First-principles data

r2SCAN meta-GGA predicts that monoclinic TiO has a shear modulus of 122 GPa and a Young's modulus E of 305 GPa. r2SCAN+rVV10 predicts that Tl₃BaV₅O₁₅ (P1̄) has a shear modulus of 13 GPa and a Young's modulus E of 36 GPa. r2SCAN meta-GGA gives CsKBi₂Nb₂WO₁₂ (C2) a shear modulus of 20 GPa and a Young's modulus E of 52 GPa. r2SCAN meta-GGA gives Ti₃CN₂ (I4/mmm) a shear modulus of 209 GPa and a Young's modulus E of 505 GPa. r2SCAN+U predicts that PbCu7W8O32 (C2) has a shear modulus of 37 GPa and a Young's modulus E of 101 GPa. r2SCAN meta-GGA gives MoMnCo2 (Fm-3m) a shear modulus of 119 GPa and a Young's modulus E of 301 GPa. r2SCAN meta-GGA gives ZnIn₅Al₃SnN₁₀ (P1) a shear modulus of 77 GPa and a Young's modulus E of 199 GPa. r2SCAN meta-GGA predicts that ZrPt (P6₃/mmc) has a shear modulus of 40 GPa and a Young's modulus E of 111 GPa.